Within HSE06, a C–Zr defect pair (C_O–Zr_Si) in alpha-quartz SiO2 (No. 154) is found to have a pair binding energy for Fermi level in the middle of the gap (energy released on pairing) of -0.53 eV and a pair binding energy for neutral defects (energy released on pairing) of -0.53 eV.
Within r²SCAN, a H–O defect pair (H_i–O_i) in alpha-Al2O3 (No. 167) is found to have a pair binding energy for H_i^• + O_i^• → (H_i–O_i)^•• (energy released on pairing) of -0.14 eV, a pair binding energy for H_i^• + O_i^× → (H_i–O_i)^• (energy released on pairing) of 0.38 eV and a pair binding energy for H_i^• + O_i′′ → (H_i–O_i)′ (energy released on pairing) of 1.86 eV.
Mg on Si's site next to Si on C's site in 4H-SiC (P63mc) was studied in HSE06, where its pair binding energy for Fermi level in the middle of the gap (energy released on pairing) equals 0.41 eV, its pair binding energy for Fermi level at the conduction band minimum (energy released on pairing) equals -0.40 eV and its pair binding energy for neutral defects (energy released on pairing) equals 1.61 eV.
A Na–H defect pair (Na_Mg–H_i) in MgO (No. 225) was studied in HSE06, where its pair binding energy for Fermi level at the valence band maximum (energy released on pairing) equals 0.55 eV, its pair binding energy for Fermi level in the middle of the gap (energy released on pairing) equals 0.83 eV, its pair binding energy for Fermi level at the conduction band minimum (energy released on pairing) equals -0.28 eV and its pair binding energy for neutral defects (energy released on pairing) equals 6.07 eV.
A vacancy–H defect pair (V_Hf–H_i) in HfO2 (No. 29) was studied in r²SCAN (remark: v_Hf–H_i(-5) may not be converged; v_Hf(-4) may not be converged; v_Hf can rearrange into a lower defect), where its pair binding energy for V_Hf′′′′ + H_i′ → (V_Hf–H_i)′′′′′ (energy released on pairing) equals 0.18 eV.
Within PBE0, La on Hf's site next to Sr on Hf's site in HfZrO4 (Pc) (an ordered alloy) is found to have a pair binding energy for La_Hf^× + Sr_Hf^× → (La_Hf–Sr_Hf)^× (energy released on pairing) of 0.22 eV and a pair binding energy for La_Hf′ + Sr_Hf′′ → (La_Hf–Sr_Hf)′′′ (energy released on pairing) of -0.44 eV.
A vacancy–H defect pair (V_Zr–H_i) in monoclinic ZrO2 (No. 14) was studied in HSE06 (remark: v_Zr can rearrange into a lower defect), where its pair binding energy for V_Zr′′′′ + H_i^• → (V_Zr–H_i)′′′ (energy released on pairing) equals 2.30 eV.
Within HSE06, B on Al's site next to Hf on Al's site in wurtzite AlN (P63mc) is found to have a pair binding energy for B_Al^• + Hf_Al^• → (B_Al–Hf_Al)^•• (energy released on pairing) of -0.18 eV, a pair binding energy for B_Al^× + Hf_Al^• → (B_Al–Hf_Al)^• (energy released on pairing) of 0.17 eV, a pair binding energy for B_Al^× + Hf_Al^× → (B_Al–Hf_Al)^× (energy released on pairing) of 0.42 eV and a pair binding energy for B_Al^× + Hf_Al′ → (B_Al–Hf_Al)′ (energy released on pairing) of 0.81 eV.
Sc on Ga's site next to interstitial Li in wurtzite GaN (P63mc) was studied in HSE06, where its pair binding energy for Sc_Ga^× + Li_i^• → (Sc_Ga–Li_i)^• (energy released on pairing) equals 0.10 eV.
Within r²SCAN, a Cl–vacancy defect pair (Cl_S–V_Zn) in zinc-blende ZnS is found to have a pair binding energy for Cl_S^• + V_Zn′′ → (Cl_S–V_Zn)′ (energy released on pairing) of 1.44 eV.
Within HSE06, a Zn–vacancy defect pair (Zn_Ga–V_Ga) in zinc-blende GaAs (No. 216) (remark: Zn_Ga–v_Ga can rearrange into a lower defect; v_Ga can rearrange into a lower defect) is found to have a pair binding energy for Zn_Ga′ + V_Ga′ → (Zn_Ga–V_Ga)′′ (energy released on pairing) of -0.09 eV, a pair binding energy for Zn_Ga′ + V_Ga′′ → (Zn_Ga–V_Ga)′′′ (energy released on pairing) of -0.35 eV and a pair binding energy for Zn_Ga′ + V_Ga′′′ → (Zn_Ga–V_Ga)′′′′ (energy released on pairing) of -0.84 eV.
Within HSE06, a F–F defect pair (F_O–F_O) in α-SnO is found to have a pair binding energy for Fermi level at the valence band maximum (energy released on pairing) of -0.14 eV, a pair binding energy for Fermi level in the middle of the gap (energy released on pairing) of -0.14 eV, a pair binding energy for Fermi level at the conduction band minimum (energy released on pairing) of -0.14 eV and a pair binding energy for neutral defects (energy released on pairing) of -0.14 eV.